DFT results

At the r²SCAN level, Mg3ZnIn8S16 (space group P2/m) shows an E_form of -0.97 eV atom⁻¹.
At the GGA-PBEsol level, hexagonal PbPt2Sn (space group P-6m2, No. 187) shows an E_form of -0.38 eV atom⁻¹.
At the r2SCANh level, 3R-CuLaO2 shows an E_form of -2.54 eV atom⁻¹.
At the r²SCAN level, hexagonal ordered Hf0.25Ti0.75N (space group P6_3/mmc, No. 194) shows an E_form of -1.87 eV atom⁻¹.
According to r²SCAN, tetragonal Ag2Hf2Ru7Zr4 (space group I4/mmm, No. 139) has an E_form of -0.52 eV atom⁻¹.
According to r2SCAN+rVV10, RbMoO3 (space group Pm-3m) has an E_form of -2.20 eV atom⁻¹.
According to optB86b-vdW, hexagonal KNbTe2 (space group P6_3/mmc, No. 194) has an E_form of -0.68 eV atom⁻¹.
At the r²SCAN level, tetragonal CaP2Si (space group P4_12_12, No. 92) shows an E_form of -0.81 eV atom⁻¹.
According to r²SCAN, LaMgSiPS6 (space group R3) has an E_form of -1.20 eV atom⁻¹.
At the r²SCAN level, monoclinic Hf7MgS12 (space group C2, No. 5) (non-spin-polarized) shows an E_form of -1.74 eV atom⁻¹.
According to r²SCAN, rhombohedral C3TaW3 (space group R3m, No. 160) (non-spin-polarized) has an E_form of -0.08 eV atom⁻¹.
According to r²SCAN, hexagonal C5TaTi2W2 (space group P6_3/mmc, No. 194) has an E_form of -0.62 eV atom⁻¹.